| compound | symmetry | case | functional | remark | result |
|---|---|---|---|---|---|
| unmodified titanium (0001) | - | ordered monolayer of the amine C10H6F17N (R-NH2 → RNH2*, R = 1H,1H,2H,2H-perfluorodecyl), 2.69 molecules/nm², 1 per cell | r²SCAN+rVV10 on rev-vdW-DF2 geometries | not checked against measurements; r2SCAN+rVV10's magnetism here may be an artefact; without spin, though the layer may be magnetic | reaction energy per molecule (from the uncoated surface and the gas, negative if favourable) -2.19 eV |
| clean monoclinic ZrO2(-111) surface | - | intact adsorbed CoCp(CO)2, θ = 0.75 nm⁻² | r²SCAN on r²SCAN+rVV10 geometries | - | shift of the vacuum level by the adsorbate (relative to the adsorbate-free surface) -0.18 eV |
| monoclinic HfO2 | - | nearest-neighbor La_Hf–Zr_Hf pair, charge +2, spin 3/2, about C1 symmetry, nucleus: Zr with 7 O at 2.05 to 2.19 Å, part of the defect, 7.86 Å from the atom with the most spin | HSE06 hybrid DFT | the isotropic part lacks core polarization | axial ⁹¹Zr hyperfine coupling b (A∥ = a + 2b) -0.24 MHz |
| regular Ge-O bond near the GeO2/Ge(001) interface | - | 1.4 Å into the amorphous GeO2 from interface 1, total charge 0, reaction: among the atoms of Ge-O + H2O, a step that breaks Ge-O and O-H and forms Ge-O and O-H | HSE06 hybrid DFT | one path at one site in one model; a more direct path may be much lower; more than one step, with one saddle converged; not checked against measurements | energy of the transition state relative to the neutral site alone and H2O in the gas 0.69 eV |
| gallium zinc oxide (amorphous, 1 Ga per 1 Zn) | - | O atom (bonded to 1 Ga and 3 Zn at 1.82 to 2.25 Å), defect-free, melt-quenched sample 7 | r2SCAN meta-GGA | such values missed their lab check; a learned potential made the glass | quadrupole coupling C_Q of ¹⁷O -3.52 MHz; field-gradient asymmetry η 0.43 |
| α-Al2O3 | #167 | point defect As_Al, overall spin moment 1 μB when the defect charge is -1, 0 μB when it is -2 | HISS | such values missed their lab check | relaxation energy (charge -1, from the geometry of charge -2) 1.81 eV; Huang Rhys factor (charge -1, from the geometry of charge -2) 38; effective phonon energy (charge -1, along the -1/-2 configuration coordinate) 41 meV; relaxation energy (charge -2, from the geometry of charge -1) 1.57 eV; Huang Rhys factor (charge -2, from the geometry of charge -1) 35; effective phonon energy (charge -2, along the -1/-2 configuration coordinate) 38 meV |
| indium gallium oxide (amorphous, 3 In per 1 Ga) | - | O atom (bonded to 3 In and 1 Ga at 1.86 to 2.40 Å), defect-free, melt-quenched sample 7 | r2SCAN meta-GGA | such values missed their lab check; a learned potential made the glass | quadrupole coupling C_Q of ¹⁷O -2.97 MHz; field-gradient asymmetry η 0.31 |
| gas-phase dissociation LaCl2(OtBu)⁺ → LaCl2⁺ + OtBu | - | - | ωB97M-V//ωB97X-D3(BJ) | not checked against measurements | dissociation energy at 0 K 1.99 eV |